We ran the study of a defect (r2SCAN, against HSE06's band edges) on $\mathrm{Zn_{i}}$ in Ca$_{3}$O$_{4}$Sr [Pm-3m, no. 221] and found that its formation energy of the defect with the Fermi level at mid-gap, under growth conditions that favour it is 3.54 eV and its formation energy of the interstitial with the Fermi level at midgap, referenced to the pure element is 3.51 eV.